DFT results

HfNbSi2SbSe (P4/nmm) / r2SCAN meta-GGA / average volume per atom 18 Å³ per atom
Li4MgGa2SnO8 (C2/m), H at an interstitial site / the study of a defect in HSE06 (with r2SCAN's lattice and size correction) / HSE06 donor ionization energy 0.30 eV / E_A − E_VBM of the defect (HSE06) 5.00 eV / ionisation energy of the defect's deepest level with respect to the nearer band edge (HSE06) 0.30 eV / formation energy of interstitial H⁺ at the valence band maximum (HSE06, relative to H2 gas) -2.50 eV
Y2Ni9B (P6/mmm) / r2SCAN meta-GGA (remark: the magnetic order is undecided) / maximum on-site magnetic moment 0.49 Bohr magnetons / saturation magnetic polarisation J_s 0.00 T / abs(P(E_F)) 0.00 % / energetic preference for ferromagnetism over the lowest-lying alternative ordering -1 meV per magnetic atom
TiTa11WSi3B14 (Pmmn) / r2SCAN meta-GGA / heat of formation -0.8 eV per atom
HfMo6S14I4Br2Cl6 (C2/m) / r2SCAN+rVV10 / bulk modulus B 23 GPa
HgSbTeF7 (P-1) / r2SCAN+rVV10 / bulk modulus B 18 GPa
Ir4Zn3Ga (310) (Im-3m) / r2SCAN meta-GGA / surface energy γ 2.3 J/m²
OsInGaAl (111) (Pmn2_1) / r2SCAN+rVV10 (remark: may be polar) / surface energy γ 1.6 J/m²
Na4CaWN4 (110) (Cm) / r2SCAN meta-GGA / surface energy γ 0.6 J/m²
IrPt3Si2 (P-4m2) / DFT (PBEsol) / net spin moment 0.0 Bohr magnetons per atom
Na6Ba3Zr26N39 (R3) / r2SCAN meta-GGA / shear modulus 35 GPa / Young's modulus E 97 GPa
Y2ScTiGe2 (Pccm) / r2SCAN meta-GGA / net spin moment 0.1 Bohr magnetons per atom
Mg6SnO8 (Fm-3m) / r2SCAN meta-GGA / average volume per atom 10 Å³ per atom
HgIn6Te4 (P-1) / r2SCAN+rVV10 / shear modulus 12 GPa / Young's modulus E 32 GPa
Ba3Ta2O7 (I4/mmm) / r2SCAN meta-GGA / average volume per atom 15 Å³ per atom
Hf2Zr2TiC3N2 (P-6m2) / r2SCAN meta-GGA / bulk modulus B 247 GPa
Bi2Ge3Te6 (R3m) / optB86b-vdW / heat of formation -0.1 eV per atom; vs expt.: Bi2Ge3Te6 (R-3m): formation enthalpy = -234 kJ/mol
Mg4Mo3O12 (Pnma) / r2SCAN+U / maximum on-site magnetic moment 0.46 Bohr magnetons / saturation magnetic polarisation J_s 0.00 T / energetic preference for ferromagnetism over the lowest-lying alternative ordering -2 meV per magnetic atom
GdHg11PSe4S7 (111) (Pc) / r2SCAN+rVV10 (remark: perhaps lowered by a distortion) / surface energy γ 0.4 J/m²
Ba2(SO4)2·H2O (P2_1) / HSE06 hybrid DFT / theoretical minimum direct band gap 7.81 eV
Ta2Co3Rh3 (111) (Im-3m) / r2SCAN meta-GGA / surface energy γ 2.4 J/m²
YCo (Pnma) / r2SCAN meta-GGA (remark: another defect is cheaper) / lowest formation energy of an A_B + B_A antisite defect pair 3.13 eV
Be4HfN4 (P2/c) / r2SCAN meta-GGA / net spin moment 0.0 Bohr magnetons per atom
Ti15Mo5N19 (P4/m) / r2SCAN meta-GGA / shear modulus 177 GPa / Young's modulus E 444 GPa